Simulation summary

amorphous In-Ga-Zn-O (In:Ga:Zn = 10:1:1), O atom (bonded to 3 In; 2.83 Å from the defect) at interstitial H (charge -1; as a hydroxyl; nearest metals In at 2.6 Å, In at 2.6 Å, In at 2.6 Å, In at 2.7 Å and In at 3.4 Å)
functional: r²SCAN
remark: such values missed their lab check; a learned potential made the glass; it may ionize in a larger cell; metals trap two of the electrons, and in HSE06 such forms are almost never as stable as charge +1
¹⁷O NMR quadrupolar coupling parameter C_Q: 5.78 MHz
asymmetry η_Q of the quadrupole coupling tensor: 0.64

an isolated pair of neutral B and Se atoms, lowest electronic state found, head-on collision, by centre-of-mass energy
functional: scalar-relativistic ωB97M-V
remark: not checked against measurements
closest-approach distance at 1000 eV: 0.3526 angstrom
closest-approach distance at 3000 eV: 0.2111 angstrom

Al3Sc in Pm-3m, Sc on Al's site paired with one Al vacancy
functional: PBEsol + transition-state theory with r2SCAN vibrations
remark: the same calculation in r2SCAN missed its lab check on diffusion in compounds
lg D of the migrating defect, D in cm² s⁻¹, 300 °C: -12.1

reaction Co(iPr-amd)* → Co(CH3CH(CH2)NC(CH3)NCH(CH3)CH3)* + H* on Al/Co-terminated CoAl(110), iPr-amd: N,N'-diisopropylacetamidinate
functional: harmonic transition-state theory on r2SCAN+rVV10//rev-vdW-DF2
remark: the same calculation in rev-vdW-DF2 missed its lab check on barriers; the energy of spin polarization is rev-vdW-DF2's; the program warned about an electronic state; the slab's lower magnetic state isn't used
decadic logarithm of the forward rate coefficient in s⁻¹ at 200 °C: 7.6
decadic logarithm of the forward rate coefficient in s⁻¹ at 300 °C: 8.8
decadic logarithm of the forward rate coefficient in s⁻¹ at 400 °C: 9.7
log10 of the reverse rate constant in s⁻¹ at 300 °C, per site at unit coverages: 5.3

association complex formed by MoOCl3 and BH3 in the gas phase before they exchange ligands to yield MoH(O)Cl2 and BH2Cl, S = 1/2
functional: ωB97X-D3(BJ)
d(Mo–Cl) for the bond broken by the reaction: 2.23 angstrom
Mayer bond index of the Mo-Cl bond that the reaction cleaves: 1.15
d(B–H) for the bond broken by the reaction: 1.31 angstrom
Mayer bond index of the B-H bond that the reaction cleaves: 0.57
molybdenum–hydrogen distance for the bond that the reaction forms: 1.92 angstrom
Mayer bond index of the Mo-H bond that the reaction creates: 0.37

I-atom loss on electron ionization of gaseous SiCl2BrI (products: SiCl2Br⁺ + I + 2 e⁻)
functional: r2SCAN-D4//ωB97X-D3(BJ)
remark: not checked against measurements
thermochemical reaction threshold ΔE(0 K): 10.79 eV

low-density non-crystalline InGaZnO4 (mass density 4.75 g/cm³), O atom (neighbours Ga at 1.87 Å (which has 4 O), Ga at 2.03 Å (4 O), In at 2.21 Å (5 O), In at 2.28 Å (5 O); 2.63 Å from the defect) at interstitial H (charge -1; as H on metal; nearest metals Ga at 1.6 Å, In at 2.6 Å, Zn at 2.7 Å, In at 3.4 Å and Ga at 3.6 Å)
functional: r²SCAN
remark: such values missed their lab check; a learned potential made the glass; usually not the lowest form at this charge
¹⁷O NMR quadrupolar coupling parameter C_Q: -2.70 MHz
asymmetry η_Q of the quadrupole coupling tensor: 0.16

rhodium selenide (RhSe2) in Pnma, r2SCAN-optimized geometry with lattice parameters b < c < a
functional: r²SCAN
remark: it has a gap, or nearly one, in some functional, so may be no metal
specific Sharvin conductance, (111) plane: 0.0477 ×10¹⁵ S/m²